First-principles data

According to vdW-DF-cx, CuInSiS$_4$ (I$\bar{4}$) (-0.5% biaxial strain in the (001) plane) has a strain energy E$_s$ of 0.130 meV/atom and an average in-plane stress (tensile positive) of -0.196 GPa.

At the SCAN+rVV10 level, Al$_3$As$_2$Sb (Imm2) (+4.5% biaxial strain in the (010) plane) shows a strain energy E$_s$ of 42.96 meV/atom and an average in-plane stress (tensile positive) of 5.883 GPa.

At the TM level, MgZnS$_2$ (R3m) (-4.5% biaxial strain in the (0001) plane, other dimensions held) shows a strain energy E$_s$ of 48.01 meV/atom and an average in-plane stress (tensile positive) of -8.789 GPa.

According to HSE06, Cu$_2$HgGeS$_2$Te$_2$ (Fmm2) (-1.6% biaxial strain in the (010) plane) has a strain energy E$_s$ of 4.166 meV/atom and an average in-plane stress (tensile positive) of -1.740 GPa.